Calculated properties

We ran HSE06@PBE on a sheet of GeSb2S2Te2 (-1.6% biaxial strain in its plane) (remark: doubtful) and found that its electron affinity is 5.2 eV. When a two-dimensional crystal of VOCl is calculated with HSE06 (remark: doubtful: this k-mesh is coarse for a metal), the electron affinity is 4.7 eV. When a two-dimensional crystal of WMo3SSe7 (isotropic in-plane strain of +2%) is calculated with LAK (remark: doubtful), the electron affinity is 4.4 eV. We ran WC on a sheet of PdSeO3 and found that its electron affinity is 4.2 eV. We ran r2SCAN on a two-dimensional crystal of ordered InTe0.5Se0.5 (isotropic in-plane strain of +1.5%) (remark: doubtful) and found that its electron affinity is 4.2 eV. We ran WC on a two-dimensional crystal of Bi3InSe3Te3 (remark: doubtful) and found that its electron affinity is 4.9 eV. When a sheet of CdZnCl4 is calculated with r2SCAN, the electron affinity is 3.6 eV. We ran HSE06 on a two-dimensional crystal of Cd2PI (fixed Cd2AsI cell) (remark: doubtful) and found that its electron affinity is 3.6 eV. We ran PBE0@PBE on a two-dimensional crystal of CdBrI (isotropic in-plane strain of +0.8%) (remark: doubtful) and found that its electron affinity is 3.2 eV. We ran r2SCAN on a two-dimensional crystal of Hf2PtS5Se (remark: doubtful) and found that its electron affinity is 4.9 eV. When a two-dimensional crystal of In3Se2S (isotropic in-plane strain of +1%) is calculated with PBEsol (remark: doubtful), the electron affinity is 4.6 eV. When a two-dimensional crystal of GeSe is calculated with PBEsol, the electron affinity is 3.4 eV. When a two-dimensional crystal of SnSSe is calculated with HSE06 (remark: doubtful), the electron affinity is 5.3 eV. When a two-dimensional crystal of TiSTe (fixed HfSTe cell) is calculated with r2SCAN (remark: doubtful), the electron affinity is 4.9 eV. We ran HSE06@PBE on a two-dimensional crystal of Sb2Te3 and found that its electron affinity is 3.8 eV. We ran optB88-vdW on a two-dimensional crystal of Sc2SeTe2 (uniaxially strained in-plane by +1%, normal to a shortest lattice vector) (remark: doubtful) and found that its electron affinity is 4.4 eV. We ran PBEsol on a two-dimensional crystal of GaTe and found that its electron affinity is 4.0 eV. We ran PBEsol on a two-dimensional crystal of Sn3ICl5 (remark: doubtful) and found that its electron affinity is 4.1 eV. We ran PBE on a two-dimensional crystal of SnPt3S2Se6 (+0.8% uniaxial strain along the shortest lattice vector) and found that its electron affinity is 4.5 eV. When a sheet of Bi2InSbTe6 (+1% biaxial strain in its plane) is calculated with PBE (remark: doubtful), the electron affinity is 4.9 eV. When a sheet of BiSbTe3 is calculated with PBE, the electron affinity is 4.5 eV. When a sheet of Bi3SbTe6 is calculated with r2SCAN+rVV10, the electron affinity is 4.3 eV. We ran PBEsol on a two-dimensional crystal of Zn2PCl (remark: doubtful) and found that its electron affinity is 4.0 eV. When a two-dimensional crystal of SnSO4 is calculated with revPBE, the electron affinity is 3.4 eV.